DFT results

BeGeAs2 [I-42d], temperature: 300, mass of: Be, mass: 112.4; Boltzmann equation in r²SCAN+rVV10, with Be's mass set to 112.4; Tr(κ_ph)/3 at T = 300 K from the phonon Boltzmann equation at the r2SCAN level, with one atomic species assigned a different mass: 28.92 W/mK; largest principal value of the r2SCAN BTE lattice thermal conductivity tensor at 300 K with the mass of one element artificially altered: 29.35 W/mK; lowest directional κ_L at 300 K (r2SCAN, phonon BTE, mass of one element altered): 28.07 W/mK; r2SCAN-BTE phonon thermal conductivity anisotropy factor (highest/lowest direction) at 300 K after changing the atomic mass of one element: 1.05; κ_lat (avg., isotopically pure, 300 K, r2SCAN-BTE, mass of one element modified): 29.32 W/mK; average phonon linewidth-to-frequency ratio at 300 K from the r2SCAN Boltzmann transport equation with the mass of one element modified: 0.51 %
CaHfN2 [R-3m]; r²SCAN; magnetic moment per atom: 0.0 μ_B/atom